First-principles data

With r²SCAN, we obtain for Mn3FeZn2Al2 in Fmmm a polycrystalline P-wave velocity of 5.867 km s⁻¹, a polycrystalline shear wave velocity of 3.438 km s⁻¹ and a θD^el of 478.7 K.
Calculations on Cd5MnPt6 in Immm with GGA-PBEsol yield a polycrystalline P-wave velocity of 4.056 km s⁻¹, a polycrystalline shear wave velocity of 1.970 km s⁻¹ and a θD^el of 260.1 K.